DFT results

Task: estimate the Tersoff (force field) result for Si$_{3}$C [R3m] (external pressure of 20 GPa) (remark: doubtful: it relaxed to a cell whose proportions differ from the given one's by over 8%).
Answer: V/N 13 Å³ per atom

Task: estimate the PBE+U result for Li$_{14}$Fe$_{2}$O$_{9}$ [P1].
Answer: ΔE$_{f}$ -2.0 eV atom⁻¹

Q: What does DFT-PBEsol give for Hf$_{2}$VC$_{3}$ [P2/m]?
A: The V/N is 11 Å³ per atom.

Q: What does DFT (LDA) give for GeSi$_{5}$N$_{8}$ [I$\bar{4}$] (biaxial ε$_{∥}$ = +2%, (110) plane)?
A: The electron effective mass m* is 0.73 m_0.

Task: estimate the DFT-PBEsol result for Ca2SnSb [Amm2].
Answer: N(E) within ~0.2 eV of E$_{F}$ 0.563 states/eV per atom and mean Fermi velocity ⟨v$_{F}$⟩ 4.813 10⁵ m/s

Q: What does rev-vdW-DF2 give for ReCl$_{6}$ [R$\bar{3}$] (external pressure of 6 GPa)?
A: The N(E) within ~0.2 eV of E$_{F}$ is 0.617 states/eV per atom, the spin polarization ratio near the Fermi energy is 28.88 % and the maximum site-projected spin moment is 0.583 Bohr magnetons.

Q: What does PET-OMat-S (machine-learned potential) give for TlAlPAs [Cc] (remark: without LO-TO splitting)?
A: The highest Γ-point phonon frequency is 417 cm-1.

Q: What does SevenNet-l3i5 (machine-learned potential) give for MnCoNi$_{6}$ [P4/mmm] (uniaxial strain ε = -0.5% along [001])?
A: The E$_{strained}$ − E$_{unstrained}$ is 0.117 meV per atom and the uniaxial tensile stress (negative in compression) is -0.677 GPa.

Task: estimate the mBJ result for In2PAs [P-4m2] (+2.4% shear strain between [110] and [001]).
Answer: computed band-gap energy 1.0 eV

Q: What does PBE+D3(BJ) give for a 2D sheet of Hg$_{2}$SnBr$_{6}$?
A: The electron affinity (EA) is 5.0 eV.

Q: What does DFT-PBEsol give for L12 LaPd$_{3}$ [Pm$\bar{3}$m]?
A: The crystal density is 10.57 g cm⁻³, the average nearest-neighbor distance ⟨d$_{NN}$⟩ is 2.941 Å, the a is 4.159 Å and the mean distance between the lanthanum site and the 12 closest atoms is 2.941 Å.
Measurements on it find a = 4.233 Å (ordered Cu3Au type).

Task: estimate the SevenNet-0 (machine-learned potential) result for YAlO$_{3}$ [R$\bar{3}$] (remark: without LO-TO splitting).
Answer: highest Γ-point phonon frequency 655 cm-1

Task: estimate the DFT-PBEsol result for CaF2-type PtAl$_{2}$ (biaxial ε$_{∥}$ = +1%, (001) plane).
Answer: N(E) within ~0.2 eV of E$_{F}$ 0.396 states/eV per atom, mean Fermi velocity ⟨v$_{F}$⟩ 9.838 10⁵ m/s, E$_{strained}$ − E$_{unstrained}$ 1.680 meV per atom and average in-plane stress (tensile positive) 1.610 GPa

Q: What does DFT-PBE give for MgAgAs-type LuNiSb?
A: The isotropic shear modulus μ (Hill approximation) is 60.26 GPa, the VRH-averaged elastic modulus E is 149.3 GPa, the elastic stiffness coefficient c$_{11}$ is 185.5 GPa, the elastic stiffness coefficient c$_{12}$ is 50.46 GPa and the elastic stiffness coefficient c$_{44}$ is 55.85 GPa.

Task: estimate the DFT-PBEsol result for a 2D sheet of TaSe$_{2}$ (ε$_{yy}$ = +2%, other strain components zero, y in-plane and ⊥ shortest lattice vector).
Answer: average nearest-neighbor distance ⟨d$_{NN}$⟩ 2.590 Å, thickness between the outermost atoms 3.317 Å, shortest bond length from Se to its first coordination sphere 2.590 Å and maximum first-shell Se–neighbour separation r$_{max}$ 2.604 Å

Q: What does MACE-MPA-0 (machine-learned potential) give for InAlN$_{2}$ [P3m1]?
A: The V/N is 13 Å³ per atom.

Q: What does DFT-PBE give for Cd$_{4}$S$_{3}$Se [Pmm2] (+1.6% equibiaxial strain in (001), other strain components zero)?
A: The computed smallest valence-to-conduction band gap at the same k-point is 0.766 eV.

Task: estimate the DFT (LDA) result for MnP-type PdSi [Pnma].
Answer: N(E) within ~0.4 eV of E$_{F}$ 0.259 states/eV per atom

Q: What does WC give for Ti$_{3}$Zr$_{2}$N$_{5}$ [R$\bar{3}$m] (remark: doubtful: it includes the strain energy of another functional's geometry)?
A: The ΔE$_{f}$ is -2.1 eV atom⁻¹.

Q: What does DFT (LDA) give for In3AlPAs3 [R3m] (+1.5% biaxial strain in the (0001) plane)?
A: The V/N is 26 Å³ per atom.

Q: What does DFT-PBEsol give for PbGe$_{5}$ [P2$_{1}$]?
A: The ΔE$_{f}$ is 0.2 eV atom⁻¹.

Q: What does DFT-PBEsol give for Sn$_{3}$SiO$_{8}$ [R$\bar{3}$] (in the unit cell of Sn$_{3}$GeO$_{8}$)?
A: The lowest Γ-point phonon frequency excluding acoustic modes (imaginary reported as negative) is 78.22 cm-1.

Task: estimate the DFT-PBEsol result for HgCdSTe [R3m] (external pressure of 0.5 GPa).
Answer: a 4.344 Å, cell length c 21.39 Å, crystal density 6.736 g cm⁻³, average nearest-neighbor distance ⟨d$_{NN}$⟩ 2.605 Å, shortest bond length from S to its first coordination sphere 2.536 Å and maximum first-shell S–neighbour separation r$_{max}$ 2.591 Å

Task: estimate the DFT-PBEsol result for In$_{2}$Ga$_{2}$AlN$_{5}$ [Imm2] (biaxial ε$_{∥}$ = -1%, (001) plane).
Answer: electron effective mass m* 0.12 m_0

Task: estimate the SevenNet-l3i5+D3(BJ) (machine-learned potential) result for ZrSiO$_{4}$ [P2].
Answer: ΔE$_{f}$ -2.9 eV atom⁻¹
Experiment gives ZrSiO4 (zircon, I41/amd) a formation enthalpy of -2033.4 kJ/mol (298 K).

Q: What does DFT-PBEsol give for Sr$_{2}$TiNbO$_{6}$ [P4/mmm] (biaxial ε$_{∥}$ = -0.8%, (110) plane)?
A: The V/N is 12 Å³ per atom.

Task: estimate the rev-vdW-DF2 result for ScGe$_{2}$SbS$_{5}$ [P3m1].
Answer: directionally averaged hole effective mass (harmonic mean) 1.177 m_0

Task: estimate the DFT-PBEsol result for Sc2InN3 [P-3m1] (+1.2% shear strain between [0001] and [1-100]) (remark: doubtful).
Answer: electron effective mass m* 0.34 m_0

Q: What does SevenNet-l3i5 (machine-learned potential) give for Cs$_{2}$TaCl$_{6}$ [Fm$\bar{3}$m]?
A: The bulk elastic modulus is 9 GPa.

Task: estimate the DFT-r2SCAN result for a 2D sheet of RbNbCl$_{6}$.
Answer: computed band-gap energy 2.5 eV

Task: estimate the DFT-PBE result for ZnSiN$_{2}$ [P$\bar{6}$m2].
Answer: ΔE$_{f}$ 0.1 eV atom⁻¹

Q: What does DFT-PBE give for Sm$_{3}$Mn$_{2}$GeSi [Pbcm]?
A: The a is 5.821 Å, the cell length b is 7.788 Å and the cell length c is 13.26 Å.